First-principles data

Calculations on tetragonal Pd5 Ti3 (No. 123) with r2SCAN meta-GGA yield a lattice parameter a of 3.276 angstrom, a lattice constant c of 11.45 angstrom, a calculated density of 9.134 g cm⁻³, a mean nearest-neighbour distance of 2.661 angstrom, a smallest first-neighbour distance of titanium of 2.611 angstrom and a largest Ti–ligand distance in the first coordination shell of 3.276 angstrom. Experimentally, Pd5 Ti3 (P4/mmm) has a = 3.263, c = 11.436 Å (tetragonal tP8).